Computed values

Task: estimate the PBE result for the neutral Li interstitial (Li_{i}) in Sn3GeSi2N8 (space group Pm, no. 6) (28-atom cell, from the pure elements).
Answer: formation energy E_f -0.96 eV

Task: estimate the PBE0@PBE result for Cs2Te (space group Pnma, no. 62).
Answer: computed minimum direct band gap 3.371 eV
In experiments on it, the band gap is 3.3 eV.

Task: estimate the PBE+D3 result for an As-for-Ge substitution (AsGe) (site 4 of 4) in SnGeSi (space group P3m1, no. 156) (8.33% As) (remark: doubtful).
Answer: net spin magnetisation per cell 0.005 Bohr magnetons and maximum site-projected spin moment 0.000 Bohr magnetons

Task: estimate the PW91 result for the E-phase TiNiSi(010) surface (3.7 Å film).
Answer: electronic density of states near the Fermi level (within about 0.2 eV) 0.863 states/eV per atom

Q: What does TPSS give for the (010) surface of Pb5S3Se2 (space group Immm) (12.2 Å film) (remark: doubtful: it includes the strain energy of another functional's geometry)?
A: The surface energy is 0.16 J m-2.

Q: What does PET-OMat-S (machine-learned potential) give for the FeCoNi2(110) surface (space group Pmmm, no. 47) (4.0 Å film)?
A: The surface energy is 2.05 J m-2.

Q: What does PBE give for the Nb2CN(100) surface (space group Imm2, no. 44) (4.5 Å film)?
A: The surface energy is 2.71 J m-2.

Q: What does PBEsol give for an isolated sheet of CdI2-type HfS2 (3 layers)?
A: The IP is 6.44 eV.

Task: estimate the PBE result for a neutral N-site vacancy (VN) (next to 4 Al and 2 Sc) in Sc2AlN3 (space group I4/mmm, no. 139) (30-atom cell, from the pure elements).
Answer: formation energy E_f 2.56 eV

Task: estimate the PET-OMat-S (machine-learned potential) result for a Sb-for-Mo substitution (SbMo) in NbMoCN (space group R3m, no. 160) (1 in 7).
Answer: substitution energy 3.99 eV

Q: What does GFN1-xTB (tight binding) give for Ge2Si2C (space group R3m)?
A: The electronic density of states near the Fermi level (within about 0.4 eV) is 0.186 states/eV per atom, the Voigt–Reuss–Hill shear modulus is 33.65 GPa, the E_Hill is 89.75 GPa, the elastic modulus C11 is 125.7 GPa, the elastic modulus C12 is 76.04 GPa and the elastic modulus C13 is 55.88 GPa.

Task: estimate the MACE-MPA-0 (machine-learned potential) result for MgZn7S8 (space group P3m1).
Answer: average volume per atom 20.6 A^3/atom

Task: estimate the PBE+D3(BJ) result for an isolated sheet of MgCd2Cl6 (space group P-31m, no. 162) (2 layers).
Answer: energy of cleavage 0.20 J m-2

Task: estimate the PBEsol result for PtCuAl4 (space group P4/mmm, no. 123).
Answer: average volume per atom 16.4 A^3/atom

Q: What does PET-OMAD-S (machine-learned potential) give for the (11-20) surface of Ga3AlAs4 (space group P3m1) (6.0 Å film)?
A: The surface energy is 0.64 J m-2.

Q: What does LDA give for antiperovskite Sc3AlC (space group Pm-3m)?
A: The computed bandgap is 0.00 eV.

Q: What does LDA give for a neutral Al-site vacancy (VAl) in InAlPSb (space group R3m, no. 160) (28-atom cell, from the pure elements) (remark: doubtful: it includes the strain energy of another functional's geometry)?
A: The formation energy E_f is 3.17 eV.

Task: estimate the r²SCAN result for the D019 MgCd3(0001) surface (10.1 Å film) (remark: doubtful: it includes the strain energy of another functional's geometry).
Answer: surface energy 0.49 J m-2

Task: estimate the LDA result for In2GaAl3As6 (space group C2/m, no. 12).
Answer: lattice constant a 14.38 Å, lattice constant b 3.714 Å, unit-cell edge length c 9.098 Å, density ρ 5.918 g/cm³, mean nearest-neighbour (NN) spacing 2.618 Å and angle between the a and c axes of the conventional cell 106.6 degrees

Q: What does LDA give for a neutral Te-site vacancy (VTe) (site 1 of 5) in CuSb2AlTe5 (space group P3m1, no. 156) (36-atom cell) (remark: doubtful: the average over energy may be far from the value at the Fermi level itself, and can even change the other way)?
A: The electronic density of states near the Fermi level (within about 0.4 eV) is 0.286 states/eV per atom.

Task: estimate the PBE result for the (110) surface of Li (space group Im-3m) (7.3 Å film).
Answer: mean nearest-neighbour (NN) spacing 2.891 Å, slab thickness between the outermost nuclei 4.650 Å and smallest interatomic separation 2.891 Å

Q: What does rev-vdW-DF2 give for an isolated sheet of SrBiS2F (space group P4/nmm, no. 129) (1 layer)?
A: The E_form is -1.89 eV atom⁻¹.

Task: estimate the LDA result for the diamond-cubic Ge(111) surface (6.6 Å film, hydrogen-capped).
Answer: conduction band minimum below the vacuum level 3.29 eV

Task: estimate the MACE-MPA-0 (machine-learned potential) result for Sc2Si3N4O3 (space group P-421m, no. 113).
Answer: highest Gamma-point phonon wavenumber of the calculated cell 1055 cm⁻¹